With DD-PBE0 on HSE06 geometries, we obtain for a Te–vacancy defect pair (TeP–VGa) in gallium(III) phosphide (charge +1, spin 3/2, about C3v symmetry, nucleus: P with 4 Ga at 2.36 to 2.37 Å, 3.79 Å from the atom with the most spin, mean of 3 alike) (remark: the ground state is unsure; the isotropic part lacks core polarization) a ³¹P Fermi contact hyperfine constant of 13.0 MHz and a ³¹P anisotropic hyperfine coupling constant b (A∥ = a + 2b) of 6.57 MHz.